Computed values

[PBE+D3(BJ)] In1 S1 Sc1 Te2, isolated sheet, two layers, parallel, S over Te: binding energy of the two layers = 0.245 J/m²
[PBE+D3(BJ)] Se4 Sn1 Zr1 [P2/m, no. 10]: volume = 25.2 Å³/atom